formula  space group  system  theory  remark  formation energy [eV per atom]
LiP3O8  #12  -  HSE06  doubtful: it includes the strain energy of another functional's geometry  -2.19
Hf2TaW6  #12  -  PET-OMat-S (machine-learned potential)  -  0.03
CuNiO2  #166  -  r2SCAN  -  -0.96
Li7Au2  P-31m  -  MACE-MPA-0 (machine-learned potential)  -  -0.26
Ca4Cu8GaGeAs6  #121  -  HSE06  -  -0.57
SrMn3O4  #123  -  r2SCAN  -  -2.06
Au6InSn2  #12  -  BLYP  doubtful: it includes the strain energy of another functional's geometry  0.08
YLuCr2O8  #119  ferromagnetic configuration  SCAN  doubtful: it includes the strain energy of another functional's geometry  -2.87